First-principles data

- WMoCo in P3m1: EAM (force field) (remark: without LO-TO splitting) highest-frequency Γ mode without LO–TO splitting 225 cm-1
- PtAlNi in P3m1, #156: DFT-HSE06 volume per atom 13.3 A^3/atom